DFT (r2SCAN) predicts that tetragonal V-Cr-Mn compound VCr2Mn3 (P4/mmm) (remark: doubtful: the cells may be in different spin or electronic states, so their differences needn't come from the stated change) has a mean atomic volume of 11 A^3/atom.

hybrid DFT (HSE06) predicts that a thin film exposing the (001) face of ZrIr2Si (zirconium iridium silicide) (≈10-Å-thick layer with the outermost Ir substituted by Co, indices in the ordered crystal's lattice basis) has a near-Fermi-level density of states (DOS, window half-width ≈ 0.2 eV) of 0.221 states/eV per atom, a spin polarization near EF of -46.86 % and a maximum atom-resolved spin moment of 1.752 μ_B.

r2SCAN+D4 predicts that substitutional P on the O site in haydeeite (MgH6Cu3O6Cl2) (1 out of 18) has a total magnetic moment per cell of 8 μ_B and a maximum atom-resolved spin moment of 0.708 μ_B.

DFT (LDA) gives the (100) surface plane of tetragonal YCu2Si2 (yttrium copper silicide) (I4/mmm) (t_film = 5.9 Å) a calculated band gap of 0.0 eV.

DFT (r2SCAN) predicts that orthorhombic Sr-La compound SrLa7 (Immm) has a lattice parameter a of 3.795 Å, a unit-cell parameter b of 11.78 Å, a c lattice constant of 14.14 Å, a volumetric mass density of 5.571 g cm⁻³, an average nearest-neighbor distance of 3.602 Å and a shortest interatomic contact of 3.555 Å.

r2SCAN+D3(BJ) gives P substituting for O in AuOCl (R-3) (1 in 12) (remark: doubtful: it includes the strain energy of another functional's geometry) a ΔE_sub of 1.0 eV.

HSE03 predicts that tetragonal RbF2 (rubidium fluoride) (I4/mmm) has a near-Fermi-level density of states (DOS, window half-width ≈ 0.4 eV) of 0.862 states/eV per atom.

DFT (r2SCAN) gives monoclinic InAl2GaBP5 (Cm) an effective mass of electrons of 0.19 m0.

HSE12 gives a thin film exposing the (010) face of Ti-In compound Ti4In (film thickness ca. 8 Å, Miller indices {001} in the underlying tetragonal lattice, Tl substitution at the outermost In positions) a net spin moment of 0.6 μB/atom.

r2SCAN+D3(BJ) gives orthorhombic SbAs (Imm2) a ΔH_mix from the Imma end members Sb and As of -15.88 meV per atom.

DFT-PBEsol gives In3GaSb2As2 (Amm2) a mean atomic volume of 32 A^3/atom.

DFT-PBEsol predicts that Mn2ZnAl (P4/mmm) has a transverse elastic wave velocity in the polycrystal of 3.454 km s⁻¹ and a θD from the mean sound velocity of 489.3 K.

BEEF-vdW gives tetragonal Ru-Ni-Ga compound RuNi2Ga3 (P4/mmm) (remark: doubtful: it includes the strain energy of another functional's geometry) a ΔHf of -0.3 eV atom⁻¹.

DFT (r2SCAN) gives neutral Ti on the Ta site (site 1 of 3) in monoclinic Ti-Ta-W compound Ti5Ta5W2 (C2/m) (36-atom simulation cell) a near-Fermi-level density of states (DOS, window half-width ≈ 0.4 eV) of 1.296 states/eV per atom.

DFT (r2SCAN) predicts that the (110) surface plane of orthorhombic AgSnCrSe3 (silver tin chromium selenide) (Cmcm) (t_film = 10.8 Å) has a net spin moment of 0.5 μB/atom.

r2SCAN+rVV10 predicts that the (110) surface plane of tetragonal Fe-Co compound FeCo4 (I4/m) (t_film = 13.2 Å) (remark: doubtful: it includes the strain energy of another functional's geometry) has a surface energy of 3.2 J/m².

PET-MAD-S 1.6 (machine-learned potential) predicts that rhombohedral V2Pd2C (vanadium palladium carbide) (R-3m) has a ΔHf of -0.5 eV atom⁻¹.

HSEsol gives substitutional Ni on the Ag site in L12 Ag3In (Ni doping level: 16.7%) a near-Fermi-level density of states (DOS, window half-width ≈ 0.4 eV) of 0.284 states/eV per atom.

DFT-PBEsol gives substitutional Mo on the Hf site (3-fold site) in hexagonal ordered Hf2Se0.5S0.5 (P-6m2) (1 out of 16) a ΔE_sub of 2.0 eV.

PBEsol+D3 gives a neutral Zn vacancy in Hg2Zn2OF6 (Fd-3m) (44-atom cell) a calculated widest band gap in the vicinity of the Fermi level of 1.056 eV and a calculated energy gap between occupied and unoccupied states of 0.000 eV.

hybrid DFT (HSE06) predicts that the (110) surface plane of tetragonal Cu-In compound Cu8In (I4/mmm) (t_film = 11.0 Å) (remark: doubtful: it includes the strain energy of another functional's geometry) has a surface energy of 1.5 J/m².

EAM (force field) gives Co4NiAl3 (R3m) a wavenumber of the lowest-lying optical phonon at the Brillouin zone centre (negative if imaginary) of 56.85 1/cm.

MS0 predicts that monoclinic Zr2Ti2N3 (zirconium titanium nitride) (C2/m) has a calculated band gap of 0.0 eV.

hybrid DFT (HSE06) predicts that monoclinic ordered RbCuMnTe1.5S0.5 (C2) (remark: not the ground state) has a net spin moment of 1.0 μB/atom.